* bare TiN(100) + 8.4 O/nm², recoil ejection of TiO from the surface, single trajectory, E_recoil = 16.47 eV, TiO with its bridging ligands kicked collectively along the outward normal, 1 Ti–N + 3 Ti–O + 1 O–Ti bonds to the surface, Ti depth 0.25 Å below the top atom, cell area 0.71 nm², 0 K: r²SCAN molecular dynamics vertical displacement of TiO at 79.26 fs 3.51 Å, vertical displacement of TiO at 100.94 fs 4.01 Å, vertical displacement of TiO at 126.43 fs 4.51 Å